When Ta(NH2)I4* + H* → Ta(NH2)I3* + HI* on the N-terminated ε-TaN(10-11) surface is calculated with harmonic transition-state theory on RPBE//rev-vdW-DF2 (remark: the barrier may be far too high, as the path may not begin at the reactant's lowest pose; no saddle, and the path may rise further), the log10 of the forward rate constant in s⁻¹ at 200 °C, per site at unit coverages is -9.6, the log10 of the forward rate constant in s⁻¹ at 300 °C, per site at unit coverages is -5.7, the log10 of the forward rate constant in s⁻¹ at 400 °C, per site at unit coverages is -2.9 and the log10 of the reverse rate constant in s⁻¹ at 300 °C, per site at unit coverages is 4.8.

When Ba-doped tetragonal (P42/nmc) Hf0.5Zr0.5O2 with Ba on 6.25% of cation sites and compensating vacancies on 3.12% of O sites (coherent with the (001) plane of the polar phase at +2% biaxial strain, in its own most stable orientation, one SQS supercell (Hf15Zr15Ba2O62)) is calculated with LDA (remark: the same calculation in r2SCAN+rVV10 missed its lab check; the tetragonal cell is distorted, and is tetragonal only on average), the energy relative to the polar orthorhombic Pca2_1 film is -1.3 meV per formula unit.

We ran harmonic transition-state theory on r2SCAN+rVV10//rev-vdW-DF2 on CH3CH2I* → C2H5* + I* on Cp-precovered Ru(0001) (1.9 Cp/nm²) (1.59 nm² of surface per periodic cell) (remark: the same calculation in rev-vdW-DF2 missed its lab check on clean surfaces' barriers; further bonds break past the saddle) and found that its log10 of the forward rate coefficient in s⁻¹ at 200 °C is 12.2, its log10 of the forward rate coefficient in s⁻¹ at 300 °C is 12.4, its log10 of the forward rate coefficient in s⁻¹ at 400 °C is 12.4 and its log10 of the reverse rate constant in s⁻¹ at 300 °C, per site at unit coverages is -1.6.

We ran RPBE on Al grain-boundary diffusion in fcc Ir along the Σ5 (310)[001] symmetric tilt boundary (remark: the same calculation in r2SCAN missed its lab check) and found that its segregation energy, E_seg, with respect to the most stable bulk site in Ir (negative for attraction) is -0.18 eV.

We ran ωB97M-V/C-PCM//B3LYP-D4 on the aqueous oxidation of the Si-Si bond of Si(OH)-Si at a corner of a ten-atom cage cut from silicon and capped with H, as on a (111) face (a cluster model of silicon) by H2O2 with F⁻ (stepwise oxidation by 1 molar preassociated etchant with 3 added explicit waters) (remark: this method missed its lab check) and found that its complexation free energy at 25 °C (reactant complex minus separated reactants) is 10.7 kJ/mol, its free energy ΔG of the reaction intermediate referenced to infinitely separated reactants (adduct, 25 °C) is 50.5 kJ/mol, its Gibbs free energy change from the separate reactants to transition state 2 (Si–O bond formation, Si–Si and O–O bond rupture, H transfer) at 25 °C is 66.7 kJ/mol and its Gibbs free energy change from the separated reactants to the product complex at 25 °C is -490.8 kJ/mol.

We ran r2SCAN+rVV10 on r2SCAN geometries on the recoil ejection of O from the surface of bare (-111)-oriented monoclinic HfO2 surface (velocity given to the outermost O atom at 50° from the outward normal, random unshadowed azimuth, O-Hf bonds to the surface: 2, 1.31 nm² cell, T = 0 K) (remark: not checked against measurements) and found that its ΔE for removal of neutral O to infinity (all atoms frozen) is 9.91 eV.

We ran r²SCAN on the complex of a regular Si–Si bond and added O close to the Si(001)–SiO2 interface (structural model 2) (d_int = 1.9 Å (in Si, from interface #1)) (remark: one site in one model; shallow levels aren't counted) and found that its Fermi-level-independent charge state within the band gap of Si is 0.00 e.

We ran LAK on r2SCAN geometries on an In atom (bonded to 5 O; 3.45 Å from the defect) at an O vacancy (charge 0; the missing O was bonded to 2 In and 2 Ga; nearest metals In at 1.8 Å, Ga at 2.1 Å, Ga at 2.1 Å, In at 2.6 Å and Ga at 3.3 Å) in amorphous In-Ga oxide (In:Ga = 1:2) (remark: such values missed their lab check, which had only other elements; a learned potential made the glass) and found that its QCC C_Q for In-115 is 226 MHz.

When an O atom (bonded to 1 Ga and 2 Zn; 3.24 Å from the defect) at interstitial H (charge +1; as a hydroxyl; nearest metals Ga at 2.4 Å, Zn at 2.4 Å, Ga at 3.0 Å, Zn at 3.1 Å and Zn at 3.5 Å) in non-crystalline Ga-Zn oxide of metal composition Ga:Zn = 1:1 is calculated with r²SCAN (remark: not checked against measurements; a learned potential made the glass; without the cell's charged background, about 0.2 eV higher per unit of positive charge; with the core hole its sign may differ), the initial-state O 1s core-level binding energy shift relative to the O average in the defect-free film is -0.31 eV and the initial-state O 1s core-level shift (CLS) from the same atom's binding energy in the pristine structure is 0.09 eV.

When a surface Ge atom (bonded to 2 Si and Ge, and to C of the adsorbate; 0.5 Å below the adsorbate-free surface's top heavy atom) beside intact adsorbed acetylacetone (enol) on p(2×2) asymmetric-dimer phase of clean Si0.5Ge0.5(100) (adsorbed at an areal density of 0.82/nm²) is calculated with PBEsol ΔSCF on r2SCAN+rVV10 geometries (remark: one random arrangement of the alloy; a 3p hole stands in for the 3d one), the BE(Ge 3d5/2) relative to E_vac of the surface prior to adsorption (single-line experimental calibration) is 33.89 eV and the XPS chemical shift of Ge 3d5/2 from the substrate component is -0.04 eV.

When an In atom (bonded to 5 O; 4.00 Å from the defect) at interstitial H (charge +1; as a hydroxyl; nearest metals In at 2.4 Å, Zn at 2.6 Å, In at 2.6 Å, In at 2.9 Å and Ga at 3.0 Å) in amorphous In-Ga-Zn-O (In:Ga:Zn = 3:1:1) is calculated with HSE06 on r2SCAN geometries (remark: such values missed their lab check, which had only other elements; a learned potential made the glass), the QCC C_Q for In-115 is 122 MHz.

We ran r²SCAN on hafnium disilicide (HfSi2) (Cmcm, no. 63) (C49 (axes c < a < b), relaxed uniaxial tension in the [010] direction) and found that its transverse strain perpendicular to the loading direction and to [100] at 15% tensile strain is -2.8 %, its transverse strain perpendicular to the loading direction and to [100] at 17.5% tensile strain is -3.4 %, its transverse strain perpendicular to the loading direction and to [100] at 20% tensile strain is -4.2 %, its transverse strain perpendicular to the loading direction and to [100] at 22.5% tensile strain is -4.8 %, its transverse strain perpendicular to the loading direction and to [100] at 25% tensile strain is -5.4 % and its transverse strain perpendicular to the loading direction and to [100] at 27.5% tensile strain is -5.7 %.

We ran ωB97X-D3(BJ) on the gas-phase ligand exchange GeH3Cl + SiH4 → GeH4 + SiH3Cl and found that its entropy change from separated reactants to the transition state on the singlet potential energy surface at 298 K and 1 bar is -121.1 J/(mol K) and its ZPE correction to the singlet barrier height measured from the isolated reactants is 5.4 kJ/mol.

We ran HSE06 on a Zr substitutional on Al complexed with a Zr substitutional on Al (ZrAl–ZrAl) in wurtzite aluminium nitride (P63mc, no. 186) (charge +1, spin 1/2, about Cs symmetry, nucleus: Al with 4 N at 1.86 to 1.90 Å, 3.15 Å from the atom with the most spin, mean of 2 alike) and found that its ²⁷Al quadrupolar coupling constant is -3.88 MHz, its nuclear quadrupole coupling asymmetry η is 0.19, its Voronoi spin population of the atom is 0.004 electrons, its atomic s spin population ρs (PAW sphere) is 0.002 electrons, its PAW-sphere p spin population of the atom is 0.001 electrons and its d-projected spin magnetization within the atom's PAW sphere is 0.001 electrons.

We ran HSE06 on r2SCAN geometries on a Zn atom (neighbours O at 1.94, 1.96 and 2.22 Å; H at 1.60 Å; nearest metal In at 2.79 Å; 1.6 Å from the defect) at an O vacancy with one H 2.9 Å away (charge -1; as H on metal; the missing O was bonded to 3 In and 1 Zn; the metals nearest to the vacant site are In at 1.9 Å, In at 2.1 Å, Zn at 2.2 Å, In at 2.2 Å and In at 3.6 Å) in amorphous In-Ga-Zn-O (In:Ga:Zn = 4:1:1) (remark: such values missed their lab check; a learned potential made the glass; it may ionize in a larger cell; metals trap two of the electrons, and in HSE06 such forms are almost never as stable as charge +1) and found that its zinc-67 quadrupolar coupling C_Q is 26.5 MHz and its asymmetry parameter of the nuclear quadrupole interaction is 0.19.

When the 13 non-hydroxyl O atoms (those within 4 Å of the defect) at interstitial H (charge -1; as a hydroxyl; nearest metals Ga at 2.5 Å, Ga at 2.5 Å, Ga at 2.5 Å, Zn at 2.6 Å and Ga at 3.2 Å) in non-crystalline Ga-Zn oxide of metal composition Ga:Zn = 5:1 is calculated with r²SCAN (remark: not checked against measurements; a learned potential made the glass; metals trap two of the electrons; without the cell's charged background, about 0.2 eV higher per unit of positive charge), the site-averaged initial-state O 1s CLBE shift relative to the same sites without the defect is -0.08 eV.